crystal & space group & theory & formation energy [eV per atom] \\
\hline
YNi2Al & Pmmn & r2SCAN & -0.53 \\
La6Ge2BiSe3 & C2/m & r²SCAN+rVV10 & -1.72 \\
AuZnSb & F-43m & r2SCAN & -0.08 \\
NaLi2VBr6 & R3 & r²SCAN+U+rVV10 & -1.44 \\
YCu2Sn2 & C2/m & r2SCAN & -0.39 \\
Y6SbAs2S3 & C2/m & r2SCAN & -1.96 \\
Ti6MnFe5 & Immm & r2SCAN & -0.21 \\
MgPd2Ga8 & C2/m & r2SCAN & -0.18 \\